Relaxed structures from a DFT study of a Ge vacancy near the interface of pseudomorphic Ge on Si(001)

They can include metastable forms and reference structures, such as a clean host or a free molecule. Learned potentials proposed many of the starting structures, and made any amorphous part.

A periodic cell (Ge119Si120, charge -3, net moment 1 μB), relaxed in r2SCAN:
239
Lattice="12.174 0 0 0 12.174 0 0 0 33.8162" pbc="T T T"
Ge 7.913 0.609 0.729
Ge 11.564 1.827 0.727
Ge 3.041 3.045 0.729
Ge 6.697 4.26 0.731
Ge 10.348 5.482 0.727
Ge 1.819 6.701 0.725
Ge 5.477 7.914 0.72
Ge 9.134 9.127 0.725
Ge 0.607 10.345 0.726
Ge 4.256 11.569 0.731
Ge 3.652 1.223 2.2
Ge 7.301 2.432 2.199
Ge 10.962 3.657 2.192
Ge 2.43 4.878 2.189
Ge 6.088 6.093 2.189
Ge 9.738 7.304 2.201
Ge 1.216 8.524 2.201
Ge 4.865 9.734 2.189
Ge 8.524 10.95 2.189
Ge 12.167 12.171 2.191
Ge 1.815 0.611 3.65
Ge 9.139 3.043 3.649
Ge 4.258 5.489 3.64
Ge 6.696 10.338 3.64
Ge 5.478 1.827 3.665
Ge 0.614 4.259 3.658
Ge 7.912 6.687 3.66
Ge 11.564 7.914 3.666
Ge 3.042 9.141 3.661
Ge 10.343 11.568 3.656
Ge 9.728 1.218 5.12
Ge 1.229 2.435 5.124
Ge 4.856 3.675 5.104
Ge 8.501 4.851 5.12
Ge 12.17 6.079 5.125
Ge 3.653 7.309 5.116
Ge 7.301 8.518 5.116
Ge 10.959 9.748 5.125
Ge 2.454 10.978 5.121
Ge 6.098 12.152 5.104
Ge 7.877 0.69 6.585
Ge 11.564 1.827 6.575
Ge 3.083 2.96 6.591
Ge 6.696 4.184 6.591
Ge 10.327 5.467 6.578
Ge 1.836 6.67 6.583
Ge 5.477 7.913 6.59
Ge 9.119 9.157 6.583
Ge 0.628 10.36 6.578
Ge 4.26 11.644 6.593
Ge 0.106 0.038 8.047
Ge 10.848 3.614 8.047
Ge 2.433 4.808 8.017
Ge 6.058 6.041 8.016
Ge 9.716 7.312 8.027
Ge 1.239 8.515 8.027
Ge 4.898 9.785 8.016
Ge 8.521 11.018 8.016
Ge 6.864 2.291 8.147
Ge 4.099 1.359 8.155
Ge 2.039 0.654 9.436
Ge 8.915 3.002 9.435
Ge 0.569 4.211 9.47
Ge 4.303 5.263 9.513
Ge 7.864 6.737 9.482
Ge 11.565 7.913 9.474
Ge 3.091 9.092 9.481
Ge 6.652 10.565 9.513
Ge 10.386 11.615 9.469
Ge 5.94 0.449 10.791
Ge 5.01 3.21 10.798
Ge 9.691 1.247 10.933
Ge 1.262 2.405 10.935
Ge 8.463 4.871 10.93
Ge 12.167 6.065 10.92
Ge 3.691 7.196 10.901
Ge 7.265 8.632 10.902
Ge 10.962 9.761 10.92
Ge 2.493 10.957 10.93
Ge 7.831 0.605 12.354
Ge 11.563 1.827 12.36
Ge 3.121 3.045 12.358
Ge 6.616 4.223 12.358
Ge 10.323 5.468 12.368
Ge 1.838 6.675 12.37
Ge 5.478 7.914 12.374
Ge 9.118 9.151 12.371
Ge 0.633 10.359 12.366
Ge 4.341 11.605 12.358
Ge 12.167 0.002 13.832
Ge 3.629 1.205 13.844
Ge 7.326 2.446 13.842
Ge 10.962 3.65 13.834
Ge 2.454 4.85 13.829
Ge 6.086 6.074 13.825
Ge 9.729 7.308 13.822
Ge 1.228 8.519 13.821
Ge 4.872 9.753 13.825
Ge 8.501 10.977 13.829
Ge 1.814 0.608 15.306
Ge 5.479 1.825 15.28
Ge 9.14 3.046 15.306
Ge 0.619 4.261 15.288
Ge 4.262 5.487 15.296
Ge 7.909 6.69 15.289
Ge 11.565 7.913 15.276
Ge 3.048 9.137 15.287
Ge 6.694 10.339 15.297
Ge 10.337 11.566 15.286
Ge 6.085 0.003 16.754
Ge 9.745 1.215 16.764
Ge 1.211 2.437 16.765
Ge 4.872 3.649 16.753
Ge 8.528 4.874 16.764
Ge 0 6.089 16.751
Ge 3.652 7.31 16.76
Ge 7.305 8.516 16.761
Ge 10.955 9.737 16.751
Ge 2.427 10.953 16.762
Si 7.912 0.606 18.162
Si 11.565 1.827 18.172
Si 3.045 3.046 18.162
Si 6.695 4.262 18.161
Si 10.353 5.484 18.167
Si 1.824 6.698 18.162
Si 5.478 7.914 18.167
Si 9.132 9.128 18.163
Si 0.604 10.343 18.166
Si 4.26 11.565 18.161
Si 3.652 1.217 19.519
Si 7.305 2.435 19.518
Si 10.956 3.655 19.524
Si 2.433 4.87 19.518
Si 6.087 6.086 19.522
Si 9.741 7.306 19.524
Si 1.215 8.519 19.524
Si 4.869 9.741 19.521
Si 8.524 10.955 19.519
Si 0.001 12.172 19.523
Si 1.827 0.608 20.884
Si 5.478 1.826 20.882
Si 9.128 3.045 20.884
Si 0.609 4.262 20.885
Si 4.259 5.479 20.883
Si 7.913 6.697 20.885
Si 11.565 7.913 20.889
Si 3.043 9.131 20.884
Si 6.697 10.348 20.883
Si 10.348 11.565 20.885
Si 6.088 0 22.245
Si 9.739 1.218 22.246
Si 1.217 2.434 22.247
Si 4.868 3.652 22.244
Si 8.52 4.87 22.248
Si -0.001 6.086 22.249
Si 3.652 7.304 22.247
Si 7.303 8.522 22.247
Si 10.956 9.74 22.249
Si 2.435 10.956 22.247
Si 7.913 0.61 23.607
Si 11.565 1.827 23.608
Si 3.043 3.044 23.608
Si 6.693 4.261 23.607
Si 10.347 5.478 23.609
Si 1.826 6.696 23.609
Si 5.478 7.914 23.608
Si 9.129 9.131 23.608
Si 0.609 10.349 23.609
Si 4.261 11.566 23.608
Si -0.001 0.001 24.97
Si 3.652 1.218 24.969
Si 7.303 2.435 24.969
Si 10.956 3.652 24.97
Si 2.434 4.87 24.97
Si 6.086 6.087 24.97
Si 9.738 7.304 24.97
Si 1.217 8.522 24.97
Si 4.869 9.74 24.97
Si 8.521 10.957 24.97
Si 1.825 0.61 26.332
Si 5.478 1.827 26.332
Si 9.129 3.044 26.332
Si 0.608 4.261 26.332
Si 4.26 5.479 26.333
Si 7.912 6.696 26.332
Si 11.564 7.914 26.332
Si 3.043 9.132 26.332
Si 6.695 10.349 26.333
Si 10.347 11.566 26.332
Si 6.086 0.001 27.695
Si 9.738 1.218 27.694
Si 1.216 2.435 27.694
Si 4.868 3.652 27.694
Si 8.52 4.869 27.694
Si -0.001 6.088 27.694
Si 3.651 7.305 27.694
Si 7.303 8.522 27.693
Si 10.955 9.74 27.694
Si 2.434 10.958 27.694
Si 7.912 0.611 29.055
Si 11.564 1.827 29.056
Si 3.042 3.043 29.055
Si 6.694 4.261 29.056
Si 10.346 5.479 29.054
Si 1.825 6.696 29.055
Si 5.477 7.914 29.055
Si 9.128 9.132 29.055
Si 0.608 10.349 29.054
Si 4.26 11.566 29.056
Si -0.001 0.001 30.417
Si 3.651 1.218 30.42
Si 7.303 2.436 30.42
Si 10.954 3.653 30.418
Si 2.433 4.869 30.417
Si 6.084 6.088 30.418
Si 9.736 7.305 30.416
Si 1.217 8.522 30.416
Si 4.869 9.74 30.418
Si 8.521 10.959 30.417
Si 1.824 0.609 31.783
Si 5.477 1.827 31.784
Si 9.129 3.046 31.783
Si 0.607 4.262 31.781
Si 4.258 5.477 31.781
Si 7.911 6.697 31.78
Si 11.564 7.914 31.776
Si 3.043 9.131 31.78
Si 6.695 10.351 31.782
Si 10.347 11.567 31.781
Si 6.084 0 33.141
Si 9.737 1.218 33.138
Si 1.216 2.436 33.138
Si 4.869 3.653 33.141
Si 8.52 4.872 33.139
Si 12.171 6.09 33.134
Si 3.648 7.303 33.136
Si 7.305 8.524 33.136
Si 10.957 9.737 33.135
Si 2.434 10.955 33.139

A periodic cell (Ge119Si120, charge -2, net moment 2 μB), relaxed in r2SCAN:
239
Lattice="12.174 0 0 0 12.174 0 0 0 33.8162" pbc="T T T"
Ge 7.913 0.608 0.726
Ge 11.565 1.827 0.726
Ge 3.042 3.045 0.726
Ge 6.699 4.259 0.728
Ge 10.349 5.482 0.726
Ge 1.819 6.704 0.723
Ge 5.477 7.914 0.713
Ge 9.137 9.123 0.723
Ge 0.608 10.345 0.725
Ge 4.257 11.568 0.729
Ge 3.652 1.224 2.196
Ge 7.303 2.43 2.195
Ge 10.964 3.657 2.19
Ge 2.428 4.88 2.182
Ge 6.09 6.095 2.182
Ge 9.739 7.302 2.201
Ge 1.216 8.526 2.202
Ge 4.865 9.732 2.183
Ge 8.527 10.947 2.182
Ge 12.167 12.17 2.189
Ge 1.816 0.612 3.648
Ge 9.14 3.042 3.646
Ge 4.255 5.5 3.628
Ge 6.701 10.326 3.628
Ge 5.478 1.827 3.66
Ge 0.616 4.261 3.656
Ge 7.91 6.685 3.658
Ge 11.565 7.913 3.666
Ge 3.045 9.144 3.66
Ge 10.342 11.565 3.653
Ge 9.734 1.218 5.116
Ge 1.227 2.434 5.121
Ge 4.851 3.684 5.084
Ge 8.501 4.847 5.118
Ge 12.168 6.077 5.126
Ge 3.651 7.31 5.115
Ge 7.304 8.516 5.116
Ge 10.962 9.75 5.125
Ge 2.457 10.982 5.12
Ge 6.105 12.142 5.083
Ge 7.88 0.667 6.573
Ge 11.565 1.827 6.579
Ge 3.083 2.981 6.58
Ge 6.678 4.198 6.581
Ge 10.321 5.466 6.579
Ge 1.833 6.671 6.583
Ge 5.478 7.913 6.587
Ge 9.123 9.155 6.582
Ge 0.635 10.361 6.579
Ge 4.281 11.631 6.584
Ge 0.14 0.048 8.045
Ge 10.815 3.605 8.045
Ge 2.417 4.81 8.021
Ge 6.045 6.043 8.02
Ge 9.714 7.311 8.028
Ge 1.24 8.516 8.028
Ge 4.911 9.783 8.021
Ge 8.537 11.015 8.021
Ge 4.123 1.371 8.111
Ge 6.845 2.28 8.096
Ge 8.875 2.987 9.448
Ge 2.078 0.669 9.451
Ge 0.545 4.205 9.472
Ge 4.29 5.264 9.522
Ge 7.859 6.736 9.481
Ge 11.565 7.913 9.476
Ge 3.095 9.093 9.48
Ge 6.665 10.565 9.523
Ge 10.41 11.619 9.469
Ge 5.946 0.44 10.803
Ge 5.002 3.217 10.808
Ge 9.687 1.238 10.934
Ge 1.263 2.413 10.938
Ge 8.449 4.871 10.932
Ge 12.162 6.064 10.922
Ge 3.688 7.201 10.907
Ge 7.267 8.628 10.907
Ge 10.966 9.762 10.921
Ge 2.507 10.956 10.933
Ge 7.833 0.6 12.365
Ge 11.56 1.828 12.361
Ge 3.117 3.05 12.369
Ge 6.61 4.225 12.369
Ge 10.318 5.463 12.368
Ge 1.833 6.676 12.373
Ge 5.477 7.914 12.379
Ge 9.122 9.151 12.375
Ge 0.637 10.364 12.365
Ge 4.345 11.603 12.371
Ge 12.166 0.003 13.833
Ge 3.628 1.206 13.849
Ge 7.326 2.445 13.846
Ge 10.96 3.65 13.836
Ge 2.453 4.856 13.836
Ge 6.081 6.077 13.834
Ge 9.727 7.305 13.823
Ge 1.227 8.522 13.822
Ge 4.875 9.751 13.834
Ge 8.5 10.971 13.837
Ge 1.811 0.609 15.309
Ge 5.478 1.825 15.284
Ge 9.14 3.046 15.309
Ge 0.618 4.261 15.291
Ge 4.26 5.489 15.305
Ge 7.909 6.691 15.292
Ge 11.564 7.914 15.276
Ge 3.047 9.137 15.29
Ge 6.694 10.338 15.307
Ge 10.337 11.565 15.29
Ge 6.083 0.004 16.759
Ge 9.744 1.215 16.766
Ge 1.21 2.438 16.769
Ge 4.871 3.649 16.757
Ge 8.528 4.874 16.767
Ge 0 6.091 16.751
Ge 3.65 7.313 16.766
Ge 7.306 8.514 16.766
Ge 10.954 9.736 16.753
Ge 2.426 10.953 16.764
Si 7.912 0.606 18.165
Si 11.563 1.827 18.175
Si 3.044 3.046 18.165
Si 6.695 4.262 18.164
Si 10.353 5.485 18.169
Si 1.822 6.699 18.165
Si 5.477 7.914 18.171
Si 9.132 9.128 18.167
Si 0.603 10.342 18.168
Si 4.258 11.565 18.164
Si 3.65 1.218 19.522
Si 7.305 2.435 19.521
Si 10.955 3.655 19.526
Si 2.432 4.871 19.521
Si 6.085 6.086 19.525
Si 9.741 7.306 19.527
Si 1.214 8.52 19.527
Si 4.868 9.742 19.524
Si 8.523 10.956 19.522
Si 0 12.171 19.525
Si 1.826 0.608 20.886
Si 5.478 1.826 20.883
Si 9.128 3.046 20.886
Si 0.608 4.262 20.887
Si 4.258 5.479 20.885
Si 7.912 6.697 20.886
Si 11.565 7.913 20.892
Si 3.043 9.131 20.886
Si 6.696 10.349 20.886
Si 10.347 11.565 20.886
Si 6.087 0.001 22.247
Si 9.739 1.219 22.247
Si 1.216 2.434 22.248
Si 4.868 3.652 22.246
Si 8.52 4.871 22.249
Si 3.651 7.305 22.248
Si 7.303 8.522 22.247
Si 2.435 10.956 22.248
Si -0.001 6.086 22.251
Si 10.956 9.741 22.251
Si 7.913 0.61 23.608
Si 11.564 1.827 23.609
Si 3.043 3.043 23.608
Si 6.693 4.262 23.608
Si 10.347 5.479 23.61
Si 1.826 6.696 23.61
Si 5.477 7.914 23.609
Si 9.129 9.131 23.61
Si 0.608 10.349 23.61
Si 4.261 11.566 23.609
Si -0.001 0.001 24.971
Si 3.651 1.218 24.97
Si 7.303 2.435 24.97
Si 10.955 3.652 24.971
Si 2.434 4.869 24.971
Si 6.086 6.087 24.971
Si 9.738 7.305 24.971
Si 1.216 8.523 24.971
Si 4.869 9.74 24.971
Si 8.521 10.958 24.971
Si 1.825 0.61 26.332
Si 5.478 1.827 26.332
Si 9.129 3.044 26.332
Si 0.608 4.261 26.332
Si 4.26 5.478 26.333
Si 7.912 6.696 26.332
Si 11.564 7.914 26.332
Si 3.043 9.132 26.332
Si 6.695 10.349 26.333
Si 10.347 11.566 26.332
Si 6.086 0.001 27.694
Si 9.738 1.218 27.694
Si 1.216 2.435 27.694
Si 4.869 3.652 27.694
Si 8.52 4.869 27.694
Si -0.001 6.088 27.694
Si 3.652 7.305 27.693
Si 7.303 8.522 27.693
Si 10.955 9.74 27.694
Si 2.434 10.958 27.694
Si 7.913 0.611 29.055
Si 11.564 1.827 29.056
Si 3.042 3.043 29.055
Si 6.694 4.261 29.056
Si 10.347 5.479 29.054
Si 1.826 6.696 29.054
Si 5.477 7.914 29.054
Si 9.129 9.132 29.054
Si 0.608 10.349 29.054
Si 4.261 11.566 29.056
Si -0.001 0 30.417
Si 3.651 1.218 30.419
Si 7.304 2.436 30.419
Si 10.955 3.653 30.417
Si 2.433 4.868 30.416
Si 6.085 6.088 30.417
Si 9.737 7.305 30.414
Si 1.218 8.522 30.414
Si 4.87 9.74 30.417
Si 8.521 10.959 30.416
Si 1.825 0.608 31.781
Si 5.477 1.827 31.782
Si 9.13 3.045 31.781
Si 0.608 4.262 31.78
Si 4.258 5.477 31.779
Si 7.911 6.696 31.778
Si 11.565 7.914 31.774
Si 3.044 9.131 31.777
Si 6.696 10.351 31.779
Si 10.347 11.566 31.78
Si 6.084 0 33.139
Si 9.739 1.218 33.137
Si 1.217 2.435 33.137
Si 4.87 3.653 33.138
Si 8.521 4.872 33.138
Si 12.172 6.092 33.133
Si 3.648 7.303 33.132
Si 7.307 8.524 33.133
Si 10.958 9.736 33.132
Si 2.434 10.955 33.137

A periodic cell (Ge119Si120, charge -4), relaxed in r2SCAN:
239
Lattice="12.174 0 0 0 12.174 0 0 0 33.8162" pbc="T T T"
Ge 7.911 0.612 0.729
Ge 11.563 1.829 0.736
Ge 3.041 3.046 0.729
Ge 6.697 4.26 0.732
Ge 10.346 5.483 0.731
Ge 1.82 6.707 0.729
Ge 5.475 7.916 0.715
Ge 9.133 9.125 0.727
Ge 0.607 10.349 0.73
Ge 4.255 11.571 0.733
Ge 3.652 1.226 2.203
Ge 7.299 2.431 2.203
Ge 10.957 3.658 2.202
Ge 2.427 4.88 2.187
Ge 6.087 6.096 2.186
Ge 9.732 7.302 2.207
Ge 1.22 8.53 2.208
Ge 4.864 9.734 2.187
Ge 8.524 10.951 2.186
Ge 12.171 12.172 2.201
Ge 4.253 5.5 3.633
Ge 6.7 10.33 3.633
Ge 1.821 0.617 3.664
Ge 5.476 1.829 3.671
Ge 9.132 3.041 3.662
Ge 0.614 4.263 3.661
Ge 7.904 6.68 3.669
Ge 11.563 7.915 3.664
Ge 3.047 9.153 3.671
Ge 10.341 11.567 3.658
Ge 9.731 1.212 5.128
Ge 1.228 2.444 5.134
Ge 4.847 3.687 5.093
Ge 8.481 4.841 5.139
Ge 12.16 6.081 5.125
Ge 3.65 7.312 5.117
Ge 7.302 8.518 5.118
Ge 10.968 9.75 5.124
Ge 2.475 10.993 5.143
Ge 6.105 12.142 5.092
Ge 7.881 0.648 6.59
Ge 11.564 1.828 6.585
Ge 3.081 3.001 6.6
Ge 6.66 4.179 6.614
Ge 10.317 5.46 6.582
Ge 1.821 6.685 6.581
Ge 5.476 7.914 6.59
Ge 9.134 9.144 6.58
Ge 0.637 10.371 6.582
Ge 4.298 11.655 6.621
Ge 2.413 4.844 8.028
Ge 6.024 6.045 8.029
Ge 9.714 7.3 8.031
Ge 1.238 8.529 8.031
Ge 4.93 9.783 8.03
Ge 8.54 10.983 8.027
Ge 0.148 0.055 8.052
Ge 4.139 1.416 8.148
Ge 6.831 2.24 8.127
Ge 10.806 3.599 8.051
Ge 2.079 0.702 9.466
Ge 8.873 2.956 9.462
Ge 0.538 4.218 9.472
Ge 7.867 6.686 9.481
Ge 11.564 7.914 9.476
Ge 3.085 9.145 9.481
Ge 10.416 11.609 9.47
Ge 4.255 5.341 9.556
Ge 6.698 10.489 9.557
Ge 5.984 0.413 10.689
Ge 4.958 3.244 10.695
Ge 9.685 1.211 10.944
Ge 1.263 2.441 10.949
Ge 8.439 4.833 10.936
Ge 12.153 6.069 10.926
Ge 3.664 7.27 10.906
Ge 7.29 8.56 10.907
Ge 10.974 9.759 10.926
Ge 2.515 10.995 10.938
Ge 7.807 0.556 12.345
Ge 6.556 4.207 12.33
Ge 4.397 11.621 12.335
Ge 11.559 1.829 12.36
Ge 3.141 3.095 12.35
Ge 10.309 5.454 12.369
Ge 1.827 6.691 12.376
Ge 5.477 7.915 12.386
Ge 9.128 9.136 12.379
Ge 0.646 10.373 12.366
Ge 12.17 0.007 13.833
Ge 3.648 1.222 13.807
Ge 7.304 2.429 13.804
Ge 10.956 3.646 13.837
Ge 2.442 4.863 13.835
Ge 6.077 6.059 13.818
Ge 9.73 7.297 13.828
Ge 1.225 8.53 13.827
Ge 4.879 9.768 13.82
Ge 8.51 10.965 13.835
Ge 1.834 0.617 15.284
Ge 5.478 1.825 15.276
Ge 9.116 3.04 15.283
Ge 0.612 4.265 15.292
Ge 4.258 5.49 15.299
Ge 7.898 6.687 15.285
Ge 11.565 7.914 15.281
Ge 3.057 9.14 15.283
Ge 6.698 10.337 15.303
Ge 10.343 11.561 15.289
Ge 6.085 0.004 16.752
Ge 9.737 1.218 16.753
Ge 1.216 2.435 16.756
Ge 4.87 3.648 16.75
Ge 8.522 4.868 16.755
Ge 12.171 6.09 16.756
Ge 3.652 7.313 16.762
Ge 7.304 8.513 16.763
Ge 10.956 9.737 16.757
Ge 2.431 10.959 16.752
Si 7.912 0.608 18.16
Si 11.563 1.828 18.16
Si 3.045 3.045 18.161
Si 6.693 4.262 18.159
Si 10.346 5.483 18.163
Si 1.825 6.698 18.163
Si 5.478 7.914 18.17
Si 9.13 9.128 18.164
Si 0.61 10.345 18.162
Si 4.26 11.567 18.159
Si -0.001 0 19.515
Si 3.651 1.217 19.518
Si 7.304 2.435 19.516
Si 10.956 3.654 19.518
Si 2.433 4.869 19.517
Si 6.086 6.085 19.522
Si 9.738 7.305 19.523
Si 1.217 8.522 19.522
Si 4.869 9.743 19.52
Si 8.522 10.957 19.518
Si 1.825 0.609 20.881
Si 5.478 1.827 20.881
Si 9.129 3.046 20.881
Si 0.608 4.261 20.882
Si 4.259 5.478 20.883
Si 7.911 6.697 20.885
Si 11.565 7.913 20.885
Si 3.044 9.132 20.884
Si 6.695 10.35 20.883
Si 10.348 11.566 20.881
Si 6.086 0.002 22.246
Si 9.739 1.219 22.244
Si 1.216 2.435 22.246
Si 4.868 3.652 22.245
Si 8.521 4.87 22.247
Si -0.001 6.087 22.247
Si 3.652 7.305 22.247
Si 7.302 8.523 22.246
Si 10.955 9.74 22.247
Si 2.433 10.958 22.246
Si 7.913 0.611 23.606
Si 11.564 1.828 23.607
Si 3.042 3.044 23.607
Si 6.694 4.262 23.607
Si 10.347 5.48 23.608
Si 1.825 6.697 23.608
Si 5.477 7.915 23.609
Si 9.129 9.132 23.608
Si 0.607 10.35 23.608
Si 4.26 11.567 23.607
Si 12.172 0.001 24.968
Si 3.65 1.218 24.969
Si 7.303 2.436 24.969
Si 10.955 3.653 24.969
Si 2.433 4.87 24.969
Si 6.086 6.088 24.97
Si 9.737 7.305 24.968
Si 1.215 8.523 24.969
Si 4.867 9.741 24.97
Si 8.52 10.958 24.97
Si 1.824 0.61 26.332
Si 5.477 1.828 26.332
Si 9.129 3.046 26.332
Si 0.607 4.263 26.332
Si 4.26 5.479 26.333
Si 7.912 6.697 26.333
Si 11.563 7.915 26.332
Si 3.041 9.133 26.333
Si 6.694 10.351 26.333
Si 10.346 11.568 26.332
Si 6.085 0.002 27.695
Si 9.738 1.22 27.695
Si 1.215 2.436 27.695
Si 4.868 3.653 27.695
Si 8.519 4.871 27.695
Si 12.172 6.089 27.694
Si 3.65 7.306 27.694
Si 7.302 8.524 27.694
Si 10.954 9.741 27.694
Si 2.433 10.959 27.695
Si 7.911 0.613 29.055
Si 11.563 1.829 29.058
Si 3.041 3.044 29.055
Si 6.694 4.263 29.057
Si 10.346 5.481 29.055
Si 1.825 6.697 29.056
Si 5.476 7.915 29.054
Si 9.128 9.134 29.056
Si 0.606 10.35 29.055
Si 4.258 11.568 29.057
Si 12.171 0.001 30.42
Si 3.648 1.219 30.421
Si 7.303 2.437 30.421
Si 10.954 3.655 30.42
Si 2.431 4.87 30.418
Si 6.083 6.089 30.418
Si 9.736 7.307 30.417
Si 1.216 8.524 30.417
Si 4.868 9.741 30.418
Si 8.52 10.961 30.418
Si 1.822 0.61 31.785
Si 5.476 1.829 31.784
Si 9.13 3.047 31.785
Si 0.606 4.264 31.785
Si 4.257 5.478 31.782
Si 7.909 6.698 31.782
Si 11.563 7.916 31.78
Si 3.042 9.134 31.781
Si 6.694 10.353 31.782
Si 10.345 11.568 31.785
Si 6.082 0.003 33.141
Si 9.738 1.22 33.142
Si 1.213 2.437 33.142
Si 4.869 3.654 33.141
Si 8.519 4.873 33.141
Si 12.17 6.094 33.139
Si 3.647 7.304 33.134
Si 7.304 8.527 33.135
Si 10.956 9.737 33.139
Si 2.433 10.957 33.14
